Q: What does DFT-r2SCAN give for the recoil ejection of Cu from the surface of O/Cu(111) at a coverage of 13.7 atoms/nm² (outward normal recoil of Cu (4 Cu-Cu, 2 Cu-O surface bonds, depth 0.93 Å below the top atom), cell area 0.66 nm², 0 K)?
A: The pre-kick average length of its Cu-Cu surface bonds is 2.68 Å, the average Cu-O bond length to the surface before the kick is 1.83 Å, the net Bader charge of the kicked copper atom prior to recoil is 0.59 e, the average Bader charge on the bonded Cu neighbours prior to recoil is 0.63 e and the average Bader charge on the bonded O neighbours prior to recoil is -1.06 e.